Simulation summary

DFT (r2SCAN) run on BaSrMgTeO6 in F-43m finished: electron DOS mass = 0.386 mₑ, electron effective mass in the lightest direction = 0.394 mₑ, effective electron mass mn* in the direction of largest mass = 0.394 mₑ, splitting between the lowest and next conduction bands at the conduction band minimum = 2.76 eV, hole density-of-states effective mass = 6.183 mₑ, smallest principal effective mass of holes = 2.034 mₑ
hybrid DFT (HSE06) run on NaHoTi2O6 in Pbcm (remark: 4f levels left out) finished: theoretical bandgap energy = 4.49 eV
r²SCAN+rVV10 run on TlBi in Pm-3m finished: density = 11.37 g/cm³, energy above the lowest-energy combination of other phases = 124 meV per atom, cohesive energy = 2.33 eV per atom, density of states at the Fermi energy = 0.55 per eV per atom
r²SCAN+rVV10 run on CuIn4 in P4/mmm finished: average volume per atom = 23.3 Å³ per atom
DFT (r2SCAN) run on LaAgCdAs2 in P3m1 finished: electronic part of the relative permittivity (εel) = 14.76
DFT (PBEsol) run on SrIr2Ge2 in I4/mmm, wavelength: 532, thickness: 10 finished: plasma energy (minimum over polarisation directions) = 3.40 eV, ratio of the second-largest to the largest principal plasma energy = 0.69, R(532 nm) = 38 %, negative of the ratio of the real to the imaginary part of the permittivity at 532 nm = 0.00, perceptual lightness L* = 70, colour coordinate a* = 4
DFT (r2SCAN) run on NaOH in Imm2 finished: electronic part of the relative permittivity (εel) = 2.28, lowest zone-centre optical mode frequency = 141 cm⁻¹, wavenumber of the highest vibrational mode at the Brillouin zone center with TO–LO splitting = 3750 cm⁻¹, mean wavenumber of the polar vibrational modes = 172 cm⁻¹
the Wannier-Mott model (on r²SCAN's masses and permittivity) run on Zn2InN2F in I-4m2 finished: a_exc (Wannier-Mott) = 34.7 Å, exciton binding energy in the hydrogenic Wannier model = 0.035 eV
DFT (r2SCAN) run on SrO in P-6m2 finished: magnetic moment per atom = 0.00 Bohr magnetons per atom
DFT (r2SCAN) run on La4PtZn in Pmn21 finished: density = 7.64 g/cm³, energy above the lowest-energy combination of other phases = 33 meV per atom, cohesive energy = 4.37 eV per atom, density of states at the Fermi energy = 1.03 per eV per atom
DFT (r2SCAN) run on KCu2Se2 in I4/mmm finished: bulk resistivity at room temperature = 47.9 uOhm cm
r²SCAN+rVV10 run on TlBaScBr6 in P21 finished: magnetic moment per atom = 0.00 Bohr magnetons per atom
r²SCAN+rVV10 run on HfPdGe in F-43m finished: density = 10.56 g/cm³, energy above the lowest-energy combination of other phases = 106 meV per atom, cohesive energy = 5.84 eV per atom
r²SCAN+rVV10 run on Ca2CdAs2 in Cmc21 finished: hydrostatic piezoelectric strain constant = 11.1 pC/N, algebraically smallest principal piezoelectric strain constant under a polar-axis field = -16.6 pC/N, maximum shear piezoelectric coefficient = 36.1 pC/N, maximum thickness-shear mode (TSM) coupling k² = 13.5 %
r²SCAN+rVV10 run on KPt2Se3 in R-3m finished: magnetic moment per atom = 0.00 Bohr magnetons per atom
r²SCAN+rVV10, for the best-conducting or the mean polarisation run on BaNiN in P42/mmc finished: energy of the first plasmon for the polarisation of highest conductivity or averaged over polarisations = 16.14 eV